Calculated properties

At the rev-vdW-DF2 level, the reaction MoI4(g) + 1/2 Si2H6(g) → Mo(s) + SiI4(g) + 3/2 H2(g) (remark: this method missed its lab check, putting depositions too far uphill) shows a ΔE_rxn (electronic) of -1.78 eV, a Gibbs free energy of reaction at 200 °C and 1 bar partial pressure of each gas of -2.13 eV, a Gibbs free energy of reaction at 300 °C and 1 bar partial pressure of each gas of -2.20 eV and a Gibbs free energy of reaction at 400 °C and 1 bar partial pressure of each gas of -2.26 eV.

At the rev-vdW-DF2 level, the reaction Ru(C2H5)Cp(CO)2(g) + 19/2 O2(g) → Ru(s) + 7 CO2(g) + 2 CO(g) + 5 H2O(g) (remark: this method missed its lab check, putting depositions too far uphill) shows a ΔE_rxn (electronic) of -37.89 eV, a Gibbs free energy of reaction at 200 °C and 1 bar partial pressure of each gas of -39.92 eV, a Gibbs free energy of reaction at 300 °C and 1 bar partial pressure of each gas of -40.37 eV and a Gibbs free energy of reaction at 400 °C and 1 bar partial pressure of each gas of -40.82 eV.